{"formula": "Ru substituting for Cu at the Σ5 (310)[001] symmetric tilt grain boundary in θ-CuAl2", "case": "boundary loaded with 2.2 solute atoms per nm²", "xc": "PBEsol + Landauer transport", "remark": "the same calculation in r2SCAN missed its lab check on pure metals' clean boundaries; may include another fault beside the boundary; the solute hardly binds there; the solute's site lies off the boundary plane; may not be converged", "specific resistance added to the clean boundary's [fΩ m²]": 0.226, "specific resistance [fΩ m²]": 0.673, "mean electron reflection probability [%]": 39.1, "Landauer conductance per area [×10¹⁵ S/m²]": 0.5816}
{"formula": "elementary reaction cyclo[C(CH₂CH₃)(SiI₃)CHCHCHCH]_ads → cyclo[C(CH₂CH₃)(SiI₂)CHCHCHCH]_ads + I_ads over Ni/Si-terminated NiSi(010) (axis setting b < a < c)", "xc": "rev-vdW-DF2", "remark": "this method missed its lab check; the surface itself rearranges; further bonds break past the saddle", "activation barrier from the adsorbed reactant [eV]": 0.49, "energy of the transition state relative to the gas-phase reactant [eV]": -1.68}
{"formula": "Re", "sg": "P6₃/mmc, hexagonal", "case": "free-standing (0001) slab, 2.23 nm thick,, 10-layer slab at 300 K, current in the [112̄0] direction, from site projections within atomic spheres", "xc": "r2SCAN", "share of the ballistic conductance (layer 1 from the top) [%]": 11.9, "share of the ballistic conductance (layer 2 from the top) [%]": 8.2, "share of the ballistic conductance (layer 3 from the top) [%]": 10.0, "share of the ballistic conductance (layer 4 from the top) [%]": 9.8, "share of the ballistic conductance (layer 5 from the top) [%]": 10.1}
{"formula": "substitutional S on the O site near the interface of amorphous HfO₂ on monolayer WS₂", "case": "at a depth of 3.0 Å in amorphous HfO₂ from interface 1, 3-fold coordinated by Hf", "xc": "HSE06+D3(BJ)", "remark": "one site in one model; one charge is only metastable; includes a wider rearrangement of the stack; this method missed its lab check; includes rebonding", "vertical level above valence band of monolayer WS2 (charge +1 to 0) [eV]": 1.45, "relaxation energy after the vertical transition (charge +1 to 0) [eV]": 1.67, "mass-weighted displacement ΔQ between the charge states (+1/0) [amu^½ Å]": 21.3}
{"formula": "Ni substitutionals on Si sites at the (131) TB in C54 TiSi₂", "case": "solute loading 1.37 atoms nm⁻², a the shortest axis, c the longest", "xc": "PBEsol + Landauer transport", "remark": "the same calculation in r2SCAN missed its lab check on pure metals' clean boundaries; may not be converged", "specific resistance added to the clean boundary's [fΩ m²]": -0.070, "specific resistance [fΩ m²]": 1.85, "mean electron reflection probability [%]": 53.5, "Landauer conductance per area [×10¹⁵ S/m²]": 0.2898}
{"formula": "otherwise clean AlN(10-10)", "case": "reaction GaCl2* → GaCl* + Cl* (decomposition of an adsorbed fragment; the group's Cl moves to a surface Al atom that is three or more bonds from its site, and its Ga atom bonds to a surface N atom that is two bonds from its site) at two bonded surface atoms (Al-H and N-GaCl2), 1.23 nm² cell", "xc": "r2SCAN+rVV10", "remark": "the surface rearranged as it relaxed", "length of the new Cl-Al bond in the product [Å]": 2.53, "length of the new Ga-N bond in the product [Å]": 1.99}
{"formula": "elementary step CH₃CH₂CH₃* → CH₃CHCH₃* + H* on the Al/Cu-terminated η2-CuAl(001) surface, with cell axes ordered b < c < a", "xc": "harmonic transition-state theory on r2SCAN+rVV10//rev-vdW-DF2", "remark": "the same calculation in rev-vdW-DF2 missed its lab check on barriers", "log10 of the forward rate constant in s⁻¹ (200 °C)": -1.2, "log10 of the forward rate constant in s⁻¹ (300 °C)": 1.1, "log10 of the forward rate constant in s⁻¹ (400 °C)": 2.7, "log10 of the backward rate constant in s⁻¹ (300 °C, per site at unit coverages)": 1.7, "log10 of the reaction probability per collision from the gas (300 °C)": -11.2}
{"formula": "OH-terminated Si(111) (one OH per top-layer Si)", "case": "etch step (*Si)3Si(OH) + HCl(g) → (*Si)2SiCl(OH) + *SiH (HCl breaking the Si-Si back bond), cell area 1.15 nm²", "xc": "HSE06-D3(BJ)//r2SCAN+rVV10", "remark": "r2SCAN+rVV10 missed its lab check on barriers; a higher saddle may lie on the way; a lower path may exist; the saddle covers only a later part of the step; the saddle covers only part of the step", "reverse barrier [eV]": 1.18}
{"formula": "Ni₂Al₃", "sg": "P3̄m1, trigonal", "case": "isolated [101̄0] wire in vacuum, 0.74 nm in diameter,, modeled as a periodic Al₁₄Ni₈ cell of 22 atoms", "xc": "PBEsol on rescaled r2SCAN geometries", "remark": "partly reconstructed from the ideal cut; a lower structure may have been missed", "density of states at the Fermi level (broadened, with the Fermi level inside its gap) [states/(eV atom)]": 0.212}
{"formula": "ferroelectric orthorhombic HfO₂", "case": "N-Y pair (N_O–Y_Hf), charge 0, at a 3-fold site of O, C1 symmetry, local vibrational mode: the only one", "xc": "PBEsol at r2SCAN's lattice", "remark": "its lab check passed, but had no case like this; may lie within the host's longitudinal optical band", "harmonic wavenumber [cm-1]": 821}
{"formula": "ZrAl", "sg": "Cmcm, orthorhombic", "case": "N-vacancy pair (Nᵢ–V_Al), in a hole beside the vacant site", "xc": "LAK + defect scattering theory", "remark": "not checked against measurements", "residual resistivity in the dilute limit (averaged over directions) [μΩ cm per at.%]": 32.1}
{"formula": "the aqueous cleavage of the Si-O bond of Si-OH at a corner of the cage Si4O6, whose other corners bear H (a cluster model of SiO2) by OH⁻", "case": "3 further explicit waters, etchant at 1 mol/L, associative path", "xc": "ωB97M-V/C-PCM//B3LYP-D4", "remark": "this method missed its lab check", "Gibbs energy barrier at 25 °C (largest rise from the reactants or any minimum reached first) [kJ/mol]": 65.8, "log10 of the Eyring rate per bond in s⁻¹ (25 °C, 1 mol/L of etchant)": 1.3}
{"formula": "β-Si₃N₄", "sg": "P6₃/m, hexagonal", "case": "substitutional Tc on the Si site (Tc_Si), charge +1, spin 1, about Cs symmetry, nucleus: Tc with 4 N at 1.83 to 1.92 Å, part of the defect and with the most spin", "xc": "r2SCAN on HSE06 geometries", "remark": "transition-metal guests' couplings missed their lab check; the orbital term is left out, and may be large", "isotropic ⁹⁹Tc hyperfine coupling a [MHz]": -257, "axial ⁹⁹Tc hyperfine coupling b (A∥ = a + 2b) [MHz]": 33.6}
{"formula": "glassy Ga₂O₃", "case": "Ga atom (bonded to 4 O; 3.06 Å from the defect) at interstitial H (charge +1; as a hydroxyl; nearest metals Ga at 2.4 Å, Ga at 2.5 Å, Ga at 3.0 Å, Ga at 3.1 Å and Ga at 3.2 Å)", "xc": "HSE06 on r2SCAN geometries", "remark": "such values missed their lab check; a learned potential made the glass", "quadrupole coupling C_Q of ⁷¹Ga [MHz]": -15.6}
{"formula": "AlN (wurtzite), Hf content 6.25% of cation sites, compensating cation vacancies 2.08% of cation sites", "case": "(0001) epitaxial film, biaxial strain of +2%, alloy modelled by one Al₄₄Hf₃N₄₈ SQS, spatially uniform P reversal passing through hexagonal BN-like layers", "xc": "LDA", "remark": "the same calculation in r2SCAN+rVV10 missed its lab check; real films switch at far lower fields", "intrinsic coercive field from the path's steepest slope (forward) [MV/cm]": 18.9, "intrinsic coercive field from the path's steepest slope (backward) [MV/cm]": 18.9}
{"formula": "Al(CH₃)₂Cl* → Al(CH₃)Cl* + CH₃* step on Al-terminated Al₃Ta(110) already holding 8.6 CH₃* per nm²", "case": "supercell area of 1.4 nm²", "xc": "r2SCAN+rVV10//rev-vdW-DF2", "remark": "the same calculation in rev-vdW-DF2 missed its lab check on clean surfaces' barriers; the layer has a lower arrangement that the search missed; the layer rearranges into a higher form than its reference, and a lower one may exist; the clean surface was searched harder than the layer; it binds differently on the clean surface; the clean surface's value is doubtful", "energy of the transition state less that on the clean surface, both relative to the gas [eV]": 3.39}
{"formula": "TiO₂ in the rutile structure with Ti partially replaced by Ga and Sb (1 and 1, respectively, in 16 formula units)", "case": "most stable configuration found, relaxed to zero stress, Fmm2, undistorted rutile axes a ≤ b, single-domain at 0 K, fixed strain", "xc": "r2SCAN+rVV10 with PBEsol's Born charges and ε∞", "remark": "this method missed its lab check; the cell is polar, so this may be a frozen ferroelectric's response; undoped rutile TiO2 comes out much too soft", "permittivity between fields of ±1 MV/cm (along b)": 169, "polarization induced by 1 MV/cm (along b) [μC/cm²]": 14.87, "energy density stored at 1 MV/cm (along b) [J/cm³]": 6.09}
{"formula": "gas-phase dissociative electron attachment e⁻ + Ni(MeCp)H → NiH⁻ + MeCp", "xc": "CCSD(T)//ωB97X-D3(BJ)", "remark": "not checked against measurements; a ground state's spin is unsure", "thermochemical threshold energy at 0 K [eV]": 2.68}
{"formula": "Ga(C2H5)3 adsorbed on a bare Al(111) slab", "case": "molecular adsorption, coverage 0.91 nm⁻²", "xc": "r2SCAN+rVV10", "remark": "at best metastable, as a reacted form is lower in r2SCAN+rVV10", "shortest bond from adsorbate Ga to surface Al [Å]": 2.95, "largest change in Ga-C bond length on adsorption [Å]": 0.062}
{"formula": "amorphous In-Ga-Zn oxide (In:Ga:Zn = 4:2:3)", "case": "O vacancy with one H 3.1 Å away (charge 0; as H on metal; the missing O was bonded to 1 In, 1 Ga and 2 Zn; the metals nearest to the vacant site are Zn at 1.9 Å, In at 2.2 Å, In at 2.4 Å, Ga at 2.7 Å and Ga at 3.4 Å)", "xc": "HSE06", "remark": "not checked against measurements; a learned potential made the glass; it may ionize in a larger cell", "energy relative to the mean of the two neighbouring charge states (positive if this form is never stable) [eV]": 1.19}
{"formula": "Rh(hfac)(CO)2 adsorbed on Rh(111) precovered with 7.6 O per nm²", "case": "1.57 nm² cell, hfac: hexafluoroacetylacetonate", "xc": "rev-vdW-DF2", "remark": "this method missed its lab check on clean surfaces; the layer rearranges into a higher form than its reference, and a lower one may exist; the layer has a lower arrangement that the search missed; the search may have missed a lower arrangement of the layer", "adsorption energy (negative if bound) [eV]": -1.91, "change in adsorption energy from the clean surface (positive if weaker) [eV]": 1.47}
{"formula": "protolytic cleavage of a ligand from WBr₅ by CH₃CH(CH₃)OH yielding W(CH₃CH(CH₃)O)Br₄ and HBr in the gas phase", "xc": "r2SCAN-D4//ωB97X-D3(BJ)", "remark": "the same calculation in ωB97M-V missed its lab check on transition metals' reaction enthalpies; strong spin-orbit coupling is left out", "reaction enthalpy at 298 K [kJ/mol]": -53.6}
{"formula": "Ir(100) + 0.9 F/nm² (adsorbed on the bare surface)", "case": "1.18 nm² supercell", "xc": "r2SCAN+rVV10", "mean Bader charge before the modification (surface Ir bonded to 1 F of the added atoms) [e]": -0.06, "mean Bader charge after the modification (surface Ir bonded to 1 F of the added atoms) [e]": 0.20, "mean length of the intact back bonds to Ir before the modification (surface Ir bonded to 1 F of the added atoms) [Å]": 2.673, "mean length of the intact back bonds to Ir after the modification (surface Ir bonded to 1 F of the added atoms) [Å]": 2.711}
{"formula": "aqueous scission of the indium–nitrogen bond in InCl₂(H₂O)-NHIn(OH)₂(H₂O) (a molecular model for InN) by HF in the presence of H₃O⁺", "case": "explicit solvation by 3 extra waters, 1 molar etchant in preassociated form, bond from metal to entering group formed first", "xc": "r2SCAN-D4/SMD//B3LYP-D4", "remark": "this method missed its lab check; the change with temperature is unreliable; the metal has fewer neighbors than in many solids, so may react far more easily than its film; the metal may hold too few waters; ωB97M-V's barriers on metals are below measured ones; forms with a further bridge, which can be much lower, were left out", "log10 of the Eyring rate per bond in s⁻¹ (80 °C, 1 mol/L of preassociated etchant)": 3.8}
{"formula": "Nb₄N₃", "sg": "I4/mmm, tetragonal", "case": "Sc diffusion via vacancies, occupying the Nb lattice site, associated with a missing Nb atom", "xc": "RPBE on r2SCAN geometries", "remark": "not checked against measurements; activation energies built on it missed their lab check", "migration barrier (within the (001) plane) [eV]": 3.42, "upper bound on the migration barrier (in all three dimensions) [eV]": 4.20, "top of the highest hop in which the guest moves (above the lowest guest-vacancy pair) [eV]": 3.42}
{"formula": "argutite (GeO₂)", "case": "substitutional Cd on the Ge site (Cd_Ge), charge 0, spin 1, about D2h symmetry, nucleus: Ge with 6 O at 1.84 to 1.91 Å, 3.48 Å from the atom with the most spin, mean of 4 alike", "xc": "HSE06", "quadrupole coupling eQVzz/h of ⁷³Ge [MHz]": 25.3, "field-gradient asymmetry η": 0.42, "net spin on the atom (in its Voronoi cell) [electrons]": -0.001, "net s spin on the atom (in its PAW sphere) [electrons]": -0.002, "net p spin on the atom (in its PAW sphere) [electrons]": -0.001, "net d spin on the atom (in its PAW sphere) [electrons]": 0.002}
{"formula": "regular Ge-Ge bond with added 2 F near the interface of nitrided GeO₂ on Ge(001)", "case": "1.1 Å on the germanium side of interface no. 2", "xc": "HSE06", "remark": "one site in one model", "net spin moment (charge state 0) [μB]": 0.00}
{"formula": "the reaction cyclo[CH(SiCl2)CHCHCHCH]* → (Cp)* + SiCl2* on Si/Ti-terminated Ti5Si3(0001)", "xc": "harmonic transition-state theory on RPBE//rev-vdW-DF2", "remark": "the program warned about an electronic state; the saddle has no imaginary mode on a rigid slab; the barrier may be too low, as DFT didn't follow the whole path", "log10 of the forward rate constant in s⁻¹ (200 °C)": 12.1, "log10 of the forward rate constant in s⁻¹ (300 °C)": 12.3, "log10 of the forward rate constant in s⁻¹ (400 °C)": 12.4, "log10 of the backward rate constant in s⁻¹ (300 °C, per site at unit coverages)": 1.2}
{"formula": "unsupported (1̄11) nanosheet comprising 6 cationic layers of m-Hf₀.₅Zr₀.₅O₂ (P21/c)", "case": "Hf and Zr in alternate planes, bare, doped with 1 N for O and 1 F for O per 44 Å² cell, dopants in the second cation layer", "xc": "r2SCAN+rVV10", "remark": "not checked against measurements", "mean change on doping in the bond vectors of cation layer 1 (counted from the face near the dopants) [Å]": 0.13, "mean change on doping in the bond vectors of cation layer 2 (counted from the face near the dopants) [Å]": 0.13, "mean change on doping in the bond vectors of cation layer 3 (counted from the face near the dopants) [Å]": 0.03, "mean change on doping in the bond vectors of cation layer 4 (counted from the face near the dopants) [Å]": 0.01, "mean change on doping in the bond vectors of cation layer 5 (counted from the face near the dopants) [Å]": 0.00, "mean change on doping in the bond vectors of cation layer 6 (counted from the face near the dopants) [Å]": 0.00}
{"formula": "single-layer α-In₂Se₃-structured Ga₂SeTe₂ with atomic planes Se/Ga/Te/Ga/Te from the bottom up", "case": "the polar form is the one with its fourfold metal below, lowest form kept from a search in a 1×2 cell, on the polar form's lattice, space group P1", "xc": "r2SCAN+rVV10", "remark": "not checked against measurements; rough, as the gap is nearly or fully closed; the gap closes away from the polar form, so it's sensitive to the k-mesh; the polar form is unstable; only roughly relaxed, and may have returned to the polar or another known form", "energy relative to the polar form [meV per 5-atom cell]": -188.00}
{"formula": "wurtzite CdS (P63mc) with an Al-for-Cd substitution level of 1.39%, 2.8×10²⁰ per cm³", "case": "periodic impurities in the neutral charge state, lattice vectors from r2SCAN+rVV10 before doping", "xc": "r2SCAN", "remark": "not checked against measurements", "mean linear lattice strain if the cell were freed [%]": -0.037, "lattice strain along c if the cell were freed [%]": 0.038, "lattice strain perpendicular to c if the cell were freed [%]": -0.074, "linear lattice strain per dopant density [Å³]": -1.33, "computed change in the band gap from the dopants' lattice strain alone [eV]": 0.001}
{"formula": "substitutional N on the O site near the interface of SiO₂ on the polar faces of Al₀.₂₅Ga₀.₇₅N", "case": "2.2 Å into amorphous SiO₂ from interface 1 (metal-polar Al₀.₂₅Ga₀.₇₅N(0001)/SiO₂), site bonded to 2 Si", "xc": "HSE06", "remark": "one site in one model; includes a wider rearrangement of the stack; this method missed its lab check; includes rebonding", "vertical level above valence band of Al0.25Ga0.75N (charge 0 to -1) [eV]": 3.37, "relaxation energy after the vertical transition (charge 0 to -1) [eV]": 2.09, "vertical level above valence band of Al0.25Ga0.75N (charge -1 to 0) [eV]": 0.06, "relaxation energy after the vertical transition (charge -1 to 0) [eV]": 1.23, "mass-weighted displacement ΔQ between the charge states (0/-1) [amu^½ Å]": 18.7}